{"compound": "copper-containing [11̄0] symmetric tilt boundary Σ11(332) in bcc molybdenum", "system": "taking the place of molybdenum atoms, 4.3 solute atoms per square nanometre", "method": "r²SCAN + Landauer transport", "remark": "this method missed its lab check on pure metals' clean boundaries; may not be converged", "change in specific resistance relative to the clean grain boundary [fΩ m²]": -0.048, "resistance-area product [fΩ m²]": 0.866, "average reflection probability R [%]": 51.1, "ballistic Landauer conductance per unit area [×10¹⁵ S/m²]": 0.5895}
{"compound": "Zn at the Σ5 (310)[001] symmetric tilt grain boundary in fcc Cu", "system": "substituting for Cu, 1.24 solute atoms per nm²", "method": "LAK + Landauer transport", "remark": "the same calculation in r2SCAN missed its lab check on pure metals' clean boundaries; may not be converged", "change in specific resistance relative to the clean grain boundary [fΩ m²]": -0.017, "resistance-area product [fΩ m²]": 0.140, "average reflection probability R [%]": 13.8, "ballistic Landauer conductance per unit area [×10¹⁵ S/m²]": 0.9844}
{"compound": "interstitial F at the asymmetric 70° grain boundary (10 -6 -4 1)/(8 -6 -2 -9) in hcp Ru", "system": "site ranked 1 of 79 from the most stable by a learned potential, 0.99 solute atoms per nm²", "method": "PBEsol + Landauer transport", "remark": "the same calculation in r2SCAN missed its lab check on pure metals' clean boundaries; the solute changed the boundary's structure", "change in specific resistance relative to the clean grain boundary [fΩ m²]": 0, "resistance-area product [fΩ m²]": 0.763, "average probability that an electron coming from the (10 6̄ 4̄ 1) grain is reflected [%]": 51.6, "average probability that an electron coming from the (8 6̄ 2̄ 9̄) grain is reflected [%]": 57.4, "ballistic Landauer conductance per unit area [×10¹⁵ S/m²]": 0.7145}